| Formula | System | Method | Remark | Result |
|---|---|---|---|---|
| Si(111) whose top-layer Si atoms each carry one H | etch step (*Si)GeI3 + HCl(g) → *SiH + GeI3Cl(g) (HCl breaking the last Ge-Si back bond), surface area of 1.15 nm² per cell | rev-vdW-DF2//r2SCAN+rVV10 | r2SCAN+rVV10 missed its lab check on barriers; a lower path may exist | intrinsic activation energy (relative to the adsorbed reactant) 2.27 eV; E_TS relative to the separated reactants 2.03 eV; activation energy of the reverse reaction, measured from the adsorbed products 2.12 eV; overall activation energy with desorption included, taken as the largest climb from any state to a later one 2.27 eV |
| methylated amorphous SiO2 (a model of SiOCH), with 2.8 Si-CH3 and 1.4 OH per nm², carrying the product of O-H* + Ru(PhEt)(Et-chd) → O-Ru(PhEt)(Et-chd·H)* | reaction Ru(PhEt)(Et-chd·H)* + H2 → Ru(Et-chd·H)(H2)* + PhEt (with further changes of bonds), 1.45 nm² cell | r2SCAN+rVV10 | not checked against measurements; a lower path may exist; a structure isn't fully relaxed; an unconfirmed saddle; one patch of a glass that a learned potential made; the saddle may be that of another motion; the slab may have a lower form | E_a from the adsorbed state 1.20 eV; apparent activation energy relative to the separated reactants 1.15 eV |